When *MoO2Cl2 + *SiCl3 → *MoO2Cl + *SiCl4 on Si-terminated Mo5Si3(110) is calculated with RPBE//rev-vdW-DF2, the activation energy relative to the separately adsorbed reactants is 1.34 eV. We ran transition-state theory on r2SCAN+rVV10 on the reaction O-Ge(OEt)3* + H2O → O-Ge(OH)(OEt)2* + EtOH (co-reactant's ligand exchange; following O-H* + Ge(OEt)4 → O-Ge(OEt)3* + EtOH; the grafted Ge is bonded to one O of the surface) on α-cristobalite SiO2(101) with a single-silanol density of 4.9 nm⁻² (in-plane supercell area of 1.63 nm²) (remark: this method missed its lab check on barriers; a higher saddle may lie on the way; the products lie above the transition state) and found that its decadic logarithm of the unimolecular rate constant (s⁻¹) for reaction of the adsorbed complex at 300 °C is 5.5 and its decadic logarithm of the unimolecular rate constant (s⁻¹) for reaction of the adsorbed complex at 400 °C is 6.4. We ran PBE0-D3(BJ)//ωB97X-D3(BJ) on the reactant complex of the gas-phase reaction Ru(acac)2(CO) + SiH3NHSiH3 → RuH(N(SiH3)2)(acac)2(CO) (singlet; second reactant: a molecular model of an imide bridge; surface modeled: silicon nitride; acac: acetylacetonate) (remark: not checked against measurements) and found that its enthalpy relative to the separated reactants at 298 K is -91.5 kJ mol⁻¹. We ran HISS on W on Hf's site next to a vacancy of Hf in monoclinic HfO2 [P21/c] (net spin 0 μB at charge 0 and 1 μB at charge -1) (remark: one charge is never the lowest (negative U); the carrier changes its orbital on the way; one vibration describes it poorly; from an extrapolated curve; such barriers missed their lab check, and real ones can be far lower) and found that its classical thermal barrier for electron capture from the 1D configuration-coordinate model, starting charge state 0 is 0.04 eV and its electron capture barrier from Marcus theory (initial charge state 0) is 0.12 eV. When Ti_Al with added H near the a-Al2O3/a-InGaZnO4 interface (depth in a-Al2O3 = 1.3 Å, relative to interface 1) is calculated with HISS (remark: one site in one model; the passivant doesn't stay bonded at the defect; its depth differs with its charge; the same calculation in HSE06 missed its lab check), the (+2/+1) charge transition level above the VBM of amorphous InGaZnO4 is 2.75 eV. We ran LC-ωPBE-D3(BJ)/SMD//B3LYP-D4 on the Si-Si bond of SiH(OH)-Si on an edge of an H-terminated ten-atom silicon cluster (a (100) surface model), oxidized by peroxyacetic acid in the presence of HF in water (3 more explicit waters, c(etchant) = 1 mol/L, etchant preassembled, oxidation in multiple steps) (remark: this method missed its lab check; the change with temperature is unreliable) and found that its log₁₀(k_TST/s⁻¹) per bond (80 °C, [preassociated etchant] = 1 M) is -1.3. We ran rev-vdW-DF2//r2SCAN+rVV10 on the etch step *TiI3 + *I → TiI4(g) (the Ti is an adatom, and takes I from the terrace) on (0001) surface of titanium carrying 0.8 I per nm² on the terrace (surface area of 1.19 nm² per cell) (remark: not checked against measurements; its electronic state is in doubt; r2SCAN+rVV10's magnetism here may be an artefact) and found that its ΔE‡ is 0.41 eV, its reverse barrier height referenced to the adsorbed products is -0.01 eV and its effective barrier including desorption, defined as the largest rise from any state to a later state is 6.63 eV. We ran r2SCAN+rVV10 on a free-standing (100) film of 6 cation layers cut from non-polar orthorhombic (Pbcn) ZrO2 (indexed on a 5.0 × 5.6 × 5.2 Å cell, in-plane lattice relaxed, with areas as cut, bare) (remark: not checked against measurements; the Pbcn crystal isn't quite a minimum; the film left that phase as it relaxed, and what it became depends on the search) and found that its d_1,2 (cation layers numbered from the surface, mean of both surfaces) is 2.218 Å, its d_2,3 (cation layers numbered from the surface, mean of both surfaces) is 2.812 Å and its d_3,4 (cation layers numbered from the surface, mean of both surfaces) is 2.262 Å. When a La-on-Zr substitution next to a W-on-Hf substitution in ordered Hf0.5Zr0.5O2 [Pc] (polar orthorhombic phase, Hf and Zr in alternate (001) planes, charge -2, spin 3/2, about C1 symmetry, nucleus: Zr with 7 O at 2.05 to 2.25 Å, 3.38 Å from the atom with the most spin) is calculated with HSE06 (remark: hardly checked against measurements for such a metal; the isotropic part is numerically unsure by about 3 MHz; the isotropic part lacks core polarization), the ⁹¹Zr Fermi contact term A_iso is -5.22 MHz. We ran RPBE//r2SCAN+rVV10 on the removal of one surface atom as PdO(g) on initially unpassivated palladium (111) surface with oxygen adsorbed to an areal density of 5.1 atoms/nm² (surface area of 0.79 nm² per cell) (remark: not checked against measurements; a rebuilt layer, which a real surface needn't reach; an upper bound; its electronic state is in doubt; r2SCAN+rVV10's magnetism here may be an artefact) and found that its ΔE_rem (minimum over sites found, any ligands supplied by the surface) is 4.13 eV. We ran rev-vdW-DF2 with HSE06 band edges on a Cd-on-Sr substitution in cubic TiSrO3 [Pm-3m] (atoms exchanged with reservoirs of the pure elements) (remark: not checked against measurements) and found that its ΔH_f (E_F = E_VBM + E_g/2) is 5.26 eV and its stable charge state q at midgap E_F is 0.00 e. When the reaction CH3* → CH2* + H* (decomposition of an adsorbed fragment; the group's H moves to a surface Ge atom that is three or more bonds from its site) at the two atoms of one dimer (Ge-CH3 and Ge-H) on (001)-(2×1) surface of Ge, clean away from the reaction site (A = 2.56 nm² per surface cell) is calculated with r2SCAN+rVV10 (remark: not checked against measurements), the ΔE_r (product at best site found) is 0.74 eV. We ran r2SCAN ΔSCF on HSE06 geometries on an O atom (bonded to 2 Ge at 1.74 to 1.76 Å with an angle of 135°; 2.2 Å from the defect's centre; 0.2 Å into the amorphous GeO2 from the interface) at an O vacancy (charge 0; 0.9 Å into the Ge from the interface) in a stack of Ge(001)–GeO2 interface (remark: atoms' shifts narrowly missed their lab check; one small model of the interface) and found that its O 1s core-level shift with respect to the mean binding energy in the interior of a-GeO2 without the defect is -0.73 eV. We ran binary-encounter-Bethe (BEB) theory on G0W0 levels//ωB97X-D3(BJ) on gaseous BMe2(NCO) (name: (isocyanato)dimethylborane) (remark: not checked against measurements) and found that its total electron-impact ionization cross section at 100 eV is 12.4 Å², its total electron-impact ionization cross section at 200 eV is 10.1 Å², its total electron-impact ionization cross section at 500 eV is 6.02 Å² and its total electron-impact ionization cross section at 1000 eV is 3.68 Å². We ran PW6B95-D3(BJ)//ωB97X-D3(BJ) on the gas-phase reaction of RhH(CO)3 with Si2H6 giving the oxidative-addition product RhH(SiH3)2(CO)3 (remark: the same calculation in ωB97M-V missed its lab check on activation energies) and found that its 298 K activation enthalpy for the singlet channel measured from the separated-reactant asymptote is 16.0 kJ mol⁻¹. When Mo-doped Zn2SnO4 (P4122), 12.5% Mo_Sn, 1.5×10²¹ cm⁻³ (periodic dopants in charge state q = 0, undoped lattice parameters from r2SCAN, w/o SOC) is calculated with TASK on r2SCAN geometries (remark: not checked against measurements), the calculated second-lowest majority-spin in-gap impurity band, mean energy above the VBM is 2.78 eV, the calculated bottom of the second majority-spin impurity band from the bottom of the gap, above the valence-band edge is 2.75 eV, the calculated E_top of the second-lowest majority-spin gap impurity band, referenced to E_V is 2.80 eV, the filled fraction of the second-lowest in-gap impurity band (majority spin) is 0.0 %, the fraction of the second-lowest majority-spin impurity band in the gap localized on Mo is 76 % and the fraction of the second-lowest majority-spin in-gap impurity band localized on the neighbors of Mo is 17 %. When the reaction N-GaMe2* + N2H4 → N-GaMe(NHNH2)* + CH4 (co-reactant's ligand exchange; following N-H* + GaMe3 → N-GaMe2* + CH4; the grafted Ga is bonded to one N and one NH2 of the surface) on β-Si3N4(0001) (NH2: 6.0/nm², NH: 6.0/nm²) (in-plane supercell area of 1.50 nm²) is calculated with rev-vdW-DF2//r2SCAN+rVV10 (remark: r2SCAN+rVV10 missed its lab check on barriers), the E_act (adsorbed reactants → TS) is 1.46 eV, the transition-state energy relative to the separated reactants is 0.92 eV and the E_b,rev from an intermediate state is 1.97 eV. When MgZnO2:Al (Pmc2₁, No. 26) with Al substituting for 3.12% of the Mg (6.6×10²⁰ cm⁻³) (neutral dopants arranged periodically in an ordered alloy, fixed undoped r2SCAN cell, without spin-orbit interaction) is calculated with r2SCAN (remark: the same calculation in HSE06 missed its lab check), the Drude optical mass parallel to a for the undoped host bands rigidly filled with the same number of conduction electrons is 0.429 m_e, the optical mass for E ∥ b in the rigid-band model of the undoped crystal at matched electron density is 0.448 m_e and the c-axis optical effective mass of the undoped host at the same electron density in the rigid-band approximation is 0.439 m_e. When Si_i at the undissociated 60° dislocation core in Si [Fd-3m] (Burgers vector 1/2⟨110⟩, line along ⟨110⟩, glide plane (111), core structure: glide set, with a 5/7 ring and its core atoms paired along the line, one defect per 15.4 Å of line) is calculated with r2SCAN (remark: this method missed its lab check), the E_b to the dislocation (q = 0, E_b > 0 attractive) is 2.32 eV. We ran HSE06 on a Ce-on-Zr substitution in zircon (ZrSiO4) (remark: not checked against measurements) and found that its no-phonon line energy for hole trapping by the defect in charge state -1 is 3.62 eV, its relaxation energy for hole capture in charge state -1 is 0.98 eV, its average phonon energy ⟨ħω⟩ for hole trapping at a defect of charge -1 is 88 meV, its lower bound to the Huang-Rhys S factor for hole capture at a centre in charge state -1 is 11.1, its classical hole capture barrier (q = -1) is 1.79 eV and its photoluminescence peak energy for radiative recombination of a valence-band hole with the defect in charge state -1 is 2.64 eV. We ran HSE06 on r2SCAN geometries on cubic SrTiO3 (Pm-3m) doped with Zr on 12.5% of the Ti sites (2.1×10²¹ cm⁻³) (periodic dopants in charge state q = 0, undoped lattice parameters from r2SCAN, w/o SOC) (remark: not checked against measurements; forms that distort the whole host were lower) and found that its CB velocity ratio (doped/undoped, corrected for zone folding, at the E_F expected for 1 e⁻ per dopant) is 1.05, its spectral weight of the unfolded conduction band at the level corresponding to one electron per dopant is 91 %, its zirconium admixture in the conduction band at the level reached if each dopant gave one electron is 4.9 % and its pre-doping CB weight on the replaced atom at E_F for 1 e⁻ per dopant is 12 %. We ran r2SCAN on HSE06 geometries on a Be-on-Si substitution next to a Ti-on-Si substitution in 4H-SiC (4H polytype, charge -1, spin 1/2, on the hexagonal site of Si and the quasi-cubic site of Si, about C1 symmetry, nucleus: Be with 3 C at 1.82 to 1.84 Å, part of the defect, 2.25 Å from the atom with the most spin) and found that its A_iso(⁹Be) is 4.15 MHz, its dipolar hyperfine coupling constant T of ⁹Be (A∥ = a_iso + 2T) is -1.40 MHz, its ⁹Be quadrupole coupling constant is 1.53 MHz and its ∫(ρ↑ − ρ↓) dV over the atom's Voronoi cell is 0.048 electrons. When [Rh(NH2OH)(H2O)5]³⁺ dissolved in water (octahedral, singlet, ligand bound by 1 amine N, protonated at O on N; ligand, in any protonation state: hydroxylamine) is calculated with B3LYP-D4/C-PCM with no outer waters, the d(O–H) of the most positively charged hydrogen is 0.976 Å, the zero-point energy is 458.3 kJ mol⁻¹ and the Rh coordination number is 6. When the reaction Sn(HCOO)3* + F* → Sn vacancy + SnF(HCOO)3(g) at a top Sn atom (originally bonded to 5 O and 1 F) on fluorinated rutile SnO2(110) (9.3 F/nm²) (surface area of 1.29 nm² per cell) is calculated with rev-vdW-DF2//r2SCAN+rVV10 (remark: not checked against measurements; a state may be metastable; sensitive to the slab's thickness), the etch product desorption energy is 3.25 eV. When a C-on-O substitution in hexagonal La2O3 [P-3m1] (charge 0, spin 1, on the O site with 6 La at a mean 2.73 Å, about C2h symmetry, nucleus: O with 4 La at 2.34 to 2.44 Å, 5.08 Å from the atom with the most spin, mean of 2 alike) is calculated with r2SCAN on HSE06 geometries (remark: in a test radical the isotropic part was over 25% off the all-electron value), the isotropic part of the ¹⁷O hyperfine tensor is -1.43 MHz and the axial component of the ¹⁷O hyperfine tensor, (A∥ − A_iso)/2 is -0.61 MHz. When the conversion of adsorbed CCHCH2CHCCHCH2CO and adsorbed oxygen into adsorbed CCHCH2CHCCHCHCO and adsorbed OH on Pt(111) is calculated with rev-vdW-DF2 (remark: not checked against measurements), the ΔE_r (each adsorbed species calculated separately) is -0.15 eV. When polar orthorhombic (Pca21) HfO2 with La on 6.25% of the cation sites and compensating vacancies on 1.56% of the O sites, with the dopants filling adjacent cation planes in turn, normal to the polar phase's b axis (σ = 0, Hf30La2O63 supercell) is calculated with PBEsol, the ε_r^S (static, mean) is 24.0, the static relative permittivity ε_r along the long axis a at constant strain is 21.2, the ε_b at fixed strain (static) is 25.7 and the low-frequency dielectric constant along [001], the polar axis, at constant strain is 25.1. When an Al-on-Ga substitution next to a Be-on-Ga substitution in β-Ga2O3 (charge -1, on the Ga site with 6 O at 1.94 to 2.07 Å and the Ga site with 4 O at 1.84 to 1.87 Å, atom: Al with 6 O at 1.87 to 1.99 Å, part of the defect) is calculated with r2SCAN, the ground-state q_Bader(Al) is 2.53 e. When neutral Si–N bond hydrolysis in Si(CH3)2(NH2)–NHSiH3 (SiCN cluster model) in water (3 additional explicit water molecules, pure water, associative mechanism) is calculated with ωB97M-V/C-PCM//B3LYP-D4 (remark: this method missed its lab check; rough, as its top isn't a saddle; ωB97M-V's Si-N barriers are far below those from measured etch rates), the overall free-energy barrier ΔG‡ (25 °C, largest climb from the reactants or any earlier minimum) is 89.4 kJ mol⁻¹ and the log10 of the Eyring rate constant per bond (s⁻¹) in pure water at 25 °C is -2.9. When an In atom (bonded to 6 O; to 5 O without the defect; 3.88 Å from the defect) at interstitial H (charge -1; as H on metal; nearest metals In at 1.8 Å, In at 2.3 Å, Ga at 2.4 Å, Ga at 2.6 Å and Ga at 2.9 Å) in In-Ga-O in the amorphous phase (In:Ga at. ratio 3:1) is calculated with LAK on r2SCAN geometries (remark: such values missed their lab check, which had only other elements; a learned potential made the glass; it may ionize in a larger cell; usually not the lowest form at this charge; the sign means little, as η is near 1), the C_Q(¹¹⁵In) is 189 MHz. We ran HSE06 on r2SCAN geometries on an O atom (bonded to 1 In, 1 Ga and 1 Zn at 1.83 to 2.09 Å) in In-Ga-Zn oxide (amorphous, 2:3:1 metal atomic ratio) (pristine structure from quench run 6) (remark: such values missed their lab check; a learned potential made the glass) and found that its C_Q(¹⁷O) is 4.69 MHz. We ran HSE06 on r2SCAN geometries on an In atom (with a share of the trapped electrons; neighbours O at 2.19, 2.22, 2.23 and 2.23 Å; nearest metal Zn at 3.05 Å; 2.12 Å from the defect) at an O vacancy (charge 0; the missing O was bonded to 1 In and 3 Zn; nearest metals In at 2.1 Å, Zn at 2.2 Å, Zn at 2.5 Å, Zn at 2.7 Å and Zn at 3.1 Å) in In-Zn-O in the amorphous phase (In:Zn at. ratio 1:5) (remark: such values missed their lab check, which had only other elements; a learned potential made the glass; it may ionize in a larger cell) and found that its C_Q(¹¹⁵In) is 81 MHz and its EFG tensor asymmetry is 0.42.